Simulation summary

PBE predicts that β-Zn2V2O7 in C2/m (at 6 GPa) has a length of lattice vector a of 6.442 Å, a lattice parameter b of 8.448 Å, a c of 4.975 Å, a density of 4.351 g/cm3, an average nearest-neighbor distance ⟨d_NN⟩ of 1.770 Å and a d_min(V–first shell) of 1.704 Å.
PBEsol predicts that W in Im-3m has a length of lattice vector a of 3.156 Å, a density of 19.41 g/cm3, an average nearest-neighbor distance ⟨d_NN⟩ of 2.734 Å, a d_min(W–first shell) of 2.734 Å and a longest W bond length in the first coordination shell of 2.734 Å. In the lab, W (Im-3m) shows a = 3.16 Å (powder, Debye-Scherrer X-ray diffraction) and a density of 19.3 g/cm³ (bulk).